First-principles data

- NaCl-type strontia, neutral interstitial hydrogen, O-rich environment, 32 atoms per supercell: PBE+D3(BJ) (remark: doubtful: it includes the strain energy of another functional's geometry) energy of formation 2.19 eV
- dipotassium manganese tetrafluoride [I4/mmm, No. 139], neutral vacant fluorine site (6-fold site), cell size N<sub>atoms</sub> = 28: PBEsol total spin magnetic moment of the cell 1 Bohr magnetons, largest single-site spin moment (m<sub>max</sub>) 4.084 Bohr magnetons
- HfSn3S8 [R-3m], neutral Sn-on-S antisite (next to 3 Sn), 24-atom cell, from the pure elements: rev-vdW-DF2 (remark: doubtful: it includes the strain energy of another functional's geometry) energy of formation 0.23 eV
- C15 ZrV2 [Fd-3m], W substituting for Zr, 1 in 8: PBEsol (remark: doubtful) D(E) averaged from about 0.4 eV below to about 0.4 eV above E<sub>F</sub> 1.522 states/eV per atom
- Ag3Sn [Pmmn], (100) surface, 4.8 Å film: PBE work function φ 4.36 eV
- Pd<sub>2</sub>ZnMn [Pmmm, No. 47], (1 1 0) face, film thickness 6.7 Å: PBE surface energy σ 1.23 J m-2
- Al<sub>2</sub>CoRu [P4/mmm, No. 123], (1 1 0) face, film thickness 6.2 Å: r2SCAN calculated bandgap energy 0.00 eV
- Al<sub>2</sub>GaPAs<sub>2</sub> [Cm, No. 8]: PBEsol0 calculated maximum gap around the Fermi energy 2.675 eV, calculated gap between the highest occupied and lowest unoccupied levels 2.675 eV
- Cd<sub>2</sub>BaCTe [P3m1, No. 156]: PBE a-axis length 4.372 Å, unit-cell parameter c 7.993 Å, volumetric mass density 6.296 g/cm3, avg. NN distance r<sub>NN</sub> 2.629 Å, shortest interatomic distance 2.302 Å
- ordered NaBr<sub>0.75</sub>Cl<sub>0.25</sub> [Pm-3m, No. 221], bromine-site tellurium, 16.7% Te substitution: LDA total spin magnetic moment of the cell 1 Bohr magnetons, largest single-site spin moment (m<sub>max</sub>) 0.473 Bohr magnetons
- magnesium telluride [Fm-3m, No. 225], (0 0 1) face, film thickness 14.9 Å: HSEsol conduction band minimum below the vacuum level 4.37 eV
- V<sub>3</sub>TiO<sub>8</sub> [Cmmm, No. 65], oxygen-site chlorine (site 3 of 3), on 1 of 16 sublattice sites: PBEsol D(E) averaged from about 0.4 eV below to about 0.4 eV above E<sub>F</sub> 0.430 states/eV per atom, spin polarisation near the Fermi level 66.37 %, total spin magnetic moment of the cell 6.826 Bohr magnetons, largest single-site spin moment (m<sub>max</sub>) 0.937 Bohr magnetons
- TaP4 [C2/c]: MACE-MPA-0 (machine-learned potential) (remark: without LO-TO splitting) highest-frequency Γ mode without LO–TO splitting 381 cm⁻¹
- IrPtSi<sub>2</sub> [Pmn2<sub>1</sub>, No. 31], (1 0 0) face, film thickness 3.5 Å: revPBE D(E) averaged from about 0.4 eV below to about 0.4 eV above E<sub>F</sub> 0.590 states/eV per atom
- Ni<sub>3</sub>Pt<sub>2</sub>PdGe<sub>2</sub>Si [Pm, No. 6]: PBEsol formation energy -0.49 eV per atom
- BiSi<sub>2</sub>TaO<sub>8</sub> [I-4m2, No. 119], (1 0 0) face, film thickness 6.9 Å: MACE-MPA-0 (machine-learned potential) surface energy σ 0.50 J m-2